Task: estimate the rev-vdW-DF2 result for AlClI<sub>2</sub> surface species on a NiAl(100) slab with aluminum termination (remark: some starts fell apart, so it may be short-lived).
Answer: ΔE<sub>ZPE</sub> upon adsorption 0.01 eV, sum of net atomic Bader charges over the adsorbate -1.26 e, work function change upon adsorption at one adsorbate per 1.0 nm² 0.53 eV and highest adsorbate normal-mode frequency (harmonic approximation) 507 1/cm

Q: What does rev-vdW-DF2 give for AlH2(acac) adsorbed on Al-terminated Ni2Al3(10-11) (acac: acetylacetonate) (remark: a bond is so stretched that an adsorbate may be little more than its pieces)?
A: The ΔE<sub>ZPE</sub> upon adsorption is -0.02 eV, the sum of net atomic Bader charges over the adsorbate is -2.18 e, the work function change upon adsorption at one adsorbate per 1.21 nm² is -0.01 eV and the highest adsorbate normal-mode frequency (harmonic approximation) is 3056 1/cm.